Simulation summary

At the r²SCAN+DMFT at 600 K with a fixed double counting, paramagnetic level, Ti5K2Se8 [P2/m] (double counting: fixed, bands: r2scan, kelvin: 600) shows a band gap of the paramagnetic state from DMFT of 0.0 eV, a maximum persistent local magnetic moment along one axis in the paramagnetic state (DMFT) of 0.60 μ_B and a max. local √⟨m_z²⟩ (DMFT) of 1.57 μ_B.
At the r²SCAN+DMFT at 600 K with a fixed double counting, paramagnetic level, NiTaB [Pnma] (double counting: fixed, bands: r2scan, kelvin: 600) shows a band gap of the paramagnetic state from DMFT of 0.0 eV, a m*/m_DFT from DMFT of 1.09, a DMFT-calculated electronic heat capacity coefficient per f.u. of 0.5 mJ/(mol K²), a maximum persistent local magnetic moment along one axis in the paramagnetic state (DMFT) of 0.01 μ_B and a max. local √⟨m_z²⟩ (DMFT) of 1.06 μ_B.